MoCrAlO6 (P42nm) by r2SCAN+U -> valence-band separation E_v1 − E_v2 within the VBM spin channel 0.51 eV
Cu2Mn2O7 (C2/c) by r2SCAN+U -> valence-band separation E_v1 − E_v2 within the VBM spin channel 0.00 eV